Computed values

ordered CdS0.5Se0.5 (P3m1, #156) was studied in Stillinger-Weber (force field), where its volume equals 26.2 Å³/atom. Within hybrid DFT (HSE06), SnSiO4 (Cmmm) (+2.4% biaxial strain in the (001) plane, other dimensions held) is found to have a computed band gap of 3.15 eV.